First-principles data

ωB97M-V/SMD//B3LYP-D4 with no outer waters run on [Rh(C₂H₃O₂)(H₂O)₅]²⁺ in aqueous solution, octahedral, singlet, ligand bound by 1 carboxyl O; ligand, in any protonation state: acetate finished: Wiberg bond order between rhodium and the coordinated carboxyl oxygen = 0.48, smallest Rh–O(water) Wiberg bond index (WBI) = 0.30, Rh–H₂O Wiberg bond order (highest value) = 0.41